Computed values

BeSi2S (R3m)
functional: r²SCAN
incompressibility: 86 GPa

ordered Mg$_{0.875}$Zn$_{0.125}$O (Fm$\bar{3}$m), (110) slab
functional: r²SCAN
surface energy per unit area: 2.4 J m-2

BaFe$_{2}$As$_{2}$ (I4/mmm)
functional: r²SCAN
largest atom-resolved magnetic moment: 2.91 μ_B
magnetization: 0.00 T
abs(P(E$_{F}$)): 0.00 %
energetic preference for ferromagnetism over the lowest-lying alternative ordering: -279 meV per magnetic atom
expt.: ordered moment 0.87 μB (for Fe)

CrGeO$_{3}$ (P$\bar{3}$1m)
functional: r²SCAN
formation energy from the elements: -2.0 eV per atom

MgZn$_{4}$InGaO$_{8}$ (R3m)
functional: r²SCAN
computed bandgap: 1.4 eV

LiTb2Ni6Al7Si2 (Cmmm)
functional: r²SCAN
incompressibility: 126 GPa

Ba$_{4}$LaO$_{5}$ (I4), (001) slab
functional: r²SCAN
surface energy per unit area: 0.4 J m-2

RuN$_{3}$F$_{2}$ (C2/m)
functional: r²SCAN+rVV10
computed smallest valence-to-conduction band separation at the same k-point: 1.96 eV

La$_{2}$FeRhO$_{6}$ (P2$_{1}$/c), (112) slab
functional: r²SCAN
surface energy per unit area: 1.3 J m-2

CaO$_{2}$ (C2/c), gap: G0W0
functional: derived from HSE06, and from the Bethe-Salpeter equation (on r²SCAN's bands, from G0W0's gap), with any spin-orbit correction
lowest bright exciton energy (incl. any SOC shift): 6.16 eV

DyScRhAg (F$\bar{4}$3m)
functional: r²SCAN
r2SCAN resistivity of a square wire of width 8 nm at 300 K: 25.3 micro-ohm cm

Ba$_{3}$Bi$_{4}$O$_{12}$ (Im$\bar{3}$m)
functional: r²SCAN, from the optical spectrum
plasma frequency of the conduction electrons: 3.12 eV